Computed values

mercury arsenide HgAs2 in No. 69 | PBEsol | E_f: 0.26 eV per atom
phi-In2Ag in No. 140 | TM | E_f: -0.05 eV per atom
Hf3S2SeTe3 in R3 | mBEEF (remark: doubtful: it includes the strain energy of another functional's geometry) | E_f: -1.21 eV per atom
ordered Sr0.25Ca0.75Sb2 in No. 8 | PET-OMat-S (machine-learned potential) | E_f: -0.61 eV per atom